Zr8Ru3Pd [#123] was studied in PET-OMat-S (machine-learned potential), where its Hill-averaged shear modulus GH equals 53.28 GPa, its VRH-averaged elastic modulus E equals 140.4 GPa, its elastic tensor component C11 equals 235.7 GPa, its elastic tensor component C12 equals 78.27 GPa, its elastic tensor component C13 equals 92.05 GPa and its elastic tensor component C33 equals 168.3 GPa. Within r2SCAN, GaB2NAs2 [#156] is found to have a Hill-averaged shear modulus GH of 119.2 GPa, a VRH-averaged elastic modulus E of 280.8 GPa, an elastic tensor component C11 of 327.7 GPa, an elastic tensor component C12 of 58.56 GPa and an elastic tensor component C13 of 44.65 GPa.